Q: What does revM06 give for InAl2P3 (P3m1) (+1% (0001) biaxial strain, out-of-plane dimension fixed)?
A: The theoretical smallest direct gap is 4.017 eV.